Calculations on the (100) face of RbAuO2 (rubidium gold oxide) [No. 63] (11.8 Å thick layer) with GGA-PBEsol yield a mean distance to the nearest neighbour of 2.186 Å, a distance between the film's outermost nuclei of 9.387 Å and a shortest distance between two atoms of 2.003 Å. With GGA-PBEsol, we obtain for a (111) film of Pt (about 14 Å thick, with Cu for the outermost Pt) a mean distance to the nearest neighbour of 2.647 Å, a height between the outermost atoms of 10.95 Å and a distance from a replaced site to the nearest atom of the rest of the film of 2.587 Å. Calculations on the (100) C54 TiGe2 surface [No. 70] (6.3 Å thick layer) with GGA-PBE yield a mean distance to the nearest neighbour of 2.567 Å, a distance between the film's outermost nuclei of 5.169 Å and a shortest distance between two atoms of 2.531 Å. With GGA-PBEsol, we obtain for the (010) face of WRuO4 (tungsten ruthenium oxide) [No. 65] (13.7 Å thick layer) a mean distance to the nearest neighbour of 1.948 Å, a distance between the film's outermost nuclei of 13.02 Å and a shortest distance between two atoms of 1.927 Å. With GGA-PBEsol, we obtain for the (11-20) Al2CS surface [No. 160] (6.8 Å thick layer) a mean distance to the nearest neighbour of 1.946 Å, a distance between the film's outermost nuclei of 5.774 Å and a shortest distance between two atoms of 1.705 Å. Calculations on the (010) surface of La2OS2 [Pnma] (8.2 Å film) with GGA-PBE yield a mean distance to the nearest neighbour of 2.503 Å, a distance between the film's outermost nuclei of 6.421 Å and a shortest distance between two atoms of 2.193 Å. With GGA-PBEsol, we obtain for the (11-20) face of CuFe intermetallic [No. 166] (4.9 Å thick layer) a mean distance to the nearest neighbour of 2.378 Å, a distance between the film's outermost nuclei of 3.543 Å and a shortest distance between two atoms of 2.357 Å. Calculations on the (11-20) surface of Ti4CoAlN2 [P-6m2] (5.9 Å film) with GGA-PBEsol yield a mean distance to the nearest neighbour of 2.110 Å, a distance between the film's outermost nuclei of 4.361 Å and a shortest distance between two atoms of 1.909 Å. With GGA-PBEsol, we obtain for the (10-10) face of FeSe (iron selenide) [No. 194] (12.9 Å thick layer) a mean distance to the nearest neighbour of 2.449 Å, a distance between the film's outermost nuclei of 11.88 Å and a shortest distance between two atoms of 2.400 Å. With GGA-PBE, we obtain for the (010) surface of Pb3Sn2S5 [C2/m] (8.4 Å film) a mean distance to the nearest neighbour of 2.694 Å, a distance between the film's outermost nuclei of 6.649 Å and a shortest distance between two atoms of 2.638 Å. Calculations on the (11-20) B2AsSb surface [No. 160] (3.5 Å thick layer) with GGA-PBEsol yield a mean distance to the nearest neighbour of 2.034 Å, a distance between the film's outermost nuclei of 2.387 Å and a shortest distance between two atoms of 1.965 Å. With r2SCAN+D3(BJ), we obtain for a two-dimensional crystal of BiSb3Se6 [No. 8] (2-layer stack) a mean distance to the nearest neighbour of 2.792 Å, a height between the outermost atoms of 16.66 Å and a mean spacing of the layers of 9.735 Å. Calculations on the (010) ordered Ta0.5Nb0.5P2 surface [No. 8] (9.7 Å thick layer) with GGA-PBEsol yield a mean distance to the nearest neighbour of 2.400 Å, a distance between the film's outermost nuclei of 8.182 Å and a shortest distance between two atoms of 2.173 Å. Calculations on the (100) face of Cd2HgTe3 (cadmium mercury telluride) [No. 119] (7.1 Å thick layer) with GGA-PBE yield a mean distance to the nearest neighbour of 2.823 Å, a distance between the film's outermost nuclei of 5.113 Å and a shortest distance between two atoms of 2.809 Å. Calculations on the (11-20) Ag surface [No. 166] (7.1 Å thick layer) with GGA-PBEsol yield a mean distance to the nearest neighbour of 2.784 Å, a distance between the film's outermost nuclei of 5.580 Å and a shortest distance between two atoms of 2.778 Å. With PBE+D3(BJ), we obtain for a sheet of ε-InSe [P-6m2] (3 layers) a mean distance to the nearest neighbour of 2.656 Å, a height between the outermost atoms of 21.98 Å and a mean spacing of the layers of 8.305 Å.